Simulation summary

P4_2/nmc ZrO2(001) covered by P4/nmm SmSF(001) by r2SCAN+rVV10 → work of separation 1.18 J m⁻², minimum interfacial distance 2.27 Å, interface dipole (ID) 0.358 eV
Fm-3m NdSb(100) on Fm-3m KCl(100), fit 2 by r2SCAN+rVV10 with HSE06 band edges (remark: this method failed a lab check: a barrier's change between two metals on one substrate; 4f levels left out) → E_c − E_F at the interface 2.36 eV, E_F − E_v at the interface 4.23 eV
I-42d AgAlTe2(103) covered by C2/m Ga2O3(100) by r2SCAN+rVV10 → work of separation 0.607 J m⁻², minimum interfacial distance 1.78 Å, interface dipole (ID) -0.862 eV
Immm Li2PdO2(011) covered by P6_3/mmc Ti(0001) by r2SCAN+rVV10 (remark: this method failed a lab check: work of separation) → work of separation 5.05 J m⁻²
Sr/a-SiO2 stack by r2SCAN with HSE06 band edges (remark: a learned potential made the glass; doubtful) → E_F − E_v at the interface 6.45 eV
Pnma Pt3Ge2(100) covered by Fm-3m Cu(110) by r2SCAN+rVV10 → work of separation 3.66 J m⁻², minimum interfacial distance 2.57 Å, contact potential difference -0.535 eV
InxGa1−xAs (x = 0.5625)–In0.1875Al0.8125As0.5Sb0.5 heterointerface, (001) orientation, at the in-plane lattice constant of In0.625Al0.375As by HSE06 + spin-orbit coupling → conduction band offset of In0.1875Al0.8125As0.5Sb0.5 with respect to In0.5625Ga0.4375As 1.05 eV, valence band offset of In0.5625Ga0.4375As with respect to In0.1875Al0.8125As0.5Sb0.5 -0.0298 eV, calculated bandgap of In0.5625Ga0.4375As 0.540 eV, calculated bandgap of In0.1875Al0.8125As0.5Sb0.5 1.56 eV
Fm-3m NaI(100) on a P-3m1 Nd2O2Se(01-11) substrate by r2SCAN+rVV10 with HSE06 band edges (remark: 4f levels left out) → valence band offset of NaI with respect to Nd2O2Se -0.800 eV, conduction band offset of NaI with respect to Nd2O2Se 0.685 eV